DFT results

| Formula | Symmetry | System | Theory | Remark | Result | lab value |
|---|---|---|---|---|---|---|
| MgZnO2 | P3m1 | (11-20) surface, 4.9 Å film | r2SCAN+rVV10 | doubtful: it includes the strain energy of another functional's geometry | surface energy σ 1.46 J/m² | - |
| GaAl4BAs6 | Cm | - | HSE06@PBE | - | calculated bandgap 0.88 eV | - |
| ScInO3 | R-3 | (0001) surface, 18.9 Å film | DFT-LDA | - | ionization potential (IP) 6.53 eV | - |
| HfSn4S10 | C2/m | atomically thin sheet, 1 ML | r2SCAN+rVV10 | doubtful: the k-mesh, or the interpolation on it, may be too coarse | calculated lowest direct band-gap energy E_dir 1.767 eV | - |
| SiS2 | - | slab cut parallel to the (110) plane, ca. 10 Å thick, outermost sulfur exchanged for tellurium | HSE06@PBE | - | ionization potential (IP) 6.35 eV | - |
| CdHgTe2 | R3m | (11-20) surface plane, d_slab = 6.9 Å | LAK | doubtful: it includes the strain energy of another functional's geometry | surface energy σ 0.23 J/m² | - |
| Al3P2As | P3m1 | neutral interstitial copper, simulation box of 24 atoms | r2SCAN meta-GGA | - | calculated HOMO-LUMO energy gap ΔEHL 0.000 eV | - |
| GaSc3N4 | Pmmm | O substituting for N (site 1 of 3), 6.25% O | DFT (PBEsol) | - | lattice parameter a 3.123 angstrom; unit-cell edge length b 4.452 angstrom; unit-cell edge length c 6.200 angstrom; mean distance between the dopant and its 6 nearest neighbours 2.256 angstrom; relative change in volume per atom -0.333 % | - |
| Lu2Pd2Pb | P4/mbm | (1 0 0) surface plane, d_slab = 7.7 Å | r2SCAN meta-GGA | - | average nearest-neighbor distance 2.839 angstrom; vertical distance between the film's topmost and bottommost nuclei 5.878 angstrom; shortest nearest-neighbor distance 2.788 angstrom | - |
| CrAu4 | I4/m | (1 1 0) surface plane, d_slab = 9.3 Å | DFT (PBE) | - | near-Fermi-level density of states (DOS, window half-width ≈ 0.2 eV) 0.466 states/eV per atom; spin polarization near the Fermi level 37.10 %; maximum site-projected spin moment 3.393 Bohr magnetons | - |
| TaSiC2 | P6_3mc | (11-20) surface plane, d_slab = 8.0 Å | DFT (PBE) | doubtful: it includes the strain energy of another functional's geometry | surface energy σ 1.95 J/m² | - |
| Cu2WS2Se2 | Fmm2 | atomically thin sheet, 1 ML | PBE+D3(BJ) | doubtful | conduction band minimum below the vacuum level 4.11 eV | - |
| WC-type NbN | - | (11-20) surface plane, d_slab = 8.8 Å | DFT (PBE) | - | E_vac − EF 4.06 eV | NbN (phase not stated): work function 3.92 eV |
| LaYTaNbO8 | C2 | - | HSE06@PBE | - | calculated bandgap 5.80 eV | - |
| NbMoS2Se2 | P-6m2 | neutral Mo-on-Se antisite, 24-atom cell | DFT (PBE) | - | near-Fermi-level density of states (DOS, window half-width ≈ 0.4 eV) 0.462 states/eV per atom | - |
| Ga5AlAs6 | R3 | oxygen dopant on an arsenic site (site 4 of 4), 1/12 substitution | DFT (PBEsol) | doubtful: the moment doesn't fit the electron count, so bands are partly filled on this k-mesh | net magnetic moment of the simulation cell (spin only) 0.761 Bohr magnetons; maximum site-projected spin moment 0.144 Bohr magnetons | - |